At the r2SCAN+U level, YFeF₆ [R3̄] shows a modulus of elasticity in shear of 19.8 GPa, a Young modulus of 34.4 GPa, a ν of -0.13, a density of 3.39 g/cc, a K of 5.1 GPa and a universal elastic anisotropy index of 6.9.
According to DFT (r2SCAN), Sr₂PdZn₂ [C2/m] has a modulus of elasticity in shear of 13.9 GPa, a Young modulus of 37.1 GPa, a ν of 0.33, a density of 5.24 g/cc, a K of 36.3 GPa and a universal elastic anisotropy index of 1.0.
At the DFT (r2SCAN) level, Y₆NbO₁₂ [R3̄] shows a modulus of elasticity in shear of 77.4 GPa, a Young modulus of 200 GPa, a ν of 0.29, a density of 5.28 g/cc, a K of 162 GPa and a universal elastic anisotropy index of 0.06.
According to r2SCAN+rVV10, C₁₈H₁₈Cl₂N₂O₂ [P1̄] has a modulus of elasticity in shear of 4.1 GPa, a Young modulus of 11.1 GPa, a ν of 0.35, a density of 1.51 g/cc, a K of 12.3 GPa and a universal elastic anisotropy index of 5.1.
According to DFT (r2SCAN), TiNb₃C₂As₂ [P3m1] has a modulus of elasticity in shear of 135 GPa, a Young modulus of 332 GPa, a ν of 0.23, a density of 7.38 g/cc, a K of 208 GPa and a universal elastic anisotropy index of 0.26.
At the r2SCAN+rVV10 level, ZnIn2Se3S [P1] shows a modulus of elasticity in shear of 20.3 GPa, a Young modulus of 52.0 GPa, a ν of 0.28, a density of 5.14 g/cc, a K of 39.0 GPa and a universal elastic anisotropy index of 1.3.
At the r2SCAN+rVV10 level, Ca₂Sb [I4/mmm] shows a modulus of elasticity in shear of 30.3 GPa, a Young modulus of 72.2 GPa, a ν of 0.19, a density of 3.58 g/cc, a K of 38.5 GPa and a universal elastic anisotropy index of 0.12. In the lab, Ca2Sb (I4mm) shows a density of 3.65 g/cm³ (single crystal).
According to DFT (r2SCAN), Ag₄In₅Ga₂ [P1̄] has a modulus of elasticity in shear of 12.8 GPa, a Young modulus of 35.9 GPa, a ν of 0.40, a density of 8.20 g/cc, a K of 57.3 GPa and a universal elastic anisotropy index of 2.5.